Simulation summary

Fe5PtNi2 [#139] by DFT (PBEsol) → volume per atom 12 Å3/atom